Calculated properties

low-density amorphous InGaZnO4 (mass density 5.24 g/cm³) containing an H_i defect, 168-atom sample no. 5
functional: HSE06 (relaxed in HSE06) + transition-state theory with r2SCAN prefactors
remark: a learned potential made the glass; the activation energy is too high, to judge by measurements
log10 of the defect's diffusivity in cm²/s (charge +1, at 100 °C): -14.7
log10 of the defect's diffusivity in cm²/s (charge +1, at 200 °C): -12.0
log10 of the defect's diffusivity in cm²/s (charge +1, at 300 °C): -10.3
log10 of the defect's diffusivity in cm²/s (charge +1, at 400 °C): -9.1

missing oxygen atom in amorphous In-Ga oxide with an In-to-Ga atomic ratio of 1:2, 180-atom sample no. 3
functional: HISS + transition-state theory with r2SCAN prefactors
remark: a learned potential made the glass; not checked against measurements
log10 of the defect's diffusivity in cm²/s (at 100 °C, Fermi level at the conduction band minimum, with trapping at charge 0): -22.8
log10 of the defect's diffusivity in cm²/s (at 200 °C, Fermi level at the conduction band minimum, with trapping at charge 0): -17.9
log10 of the defect's diffusivity in cm²/s (at 300 °C, Fermi level at the conduction band minimum, with trapping at charge 0): -14.6
log10 of the defect's diffusivity in cm²/s (at 400 °C, Fermi level at the conduction band minimum, with trapping at charge 0): -12.4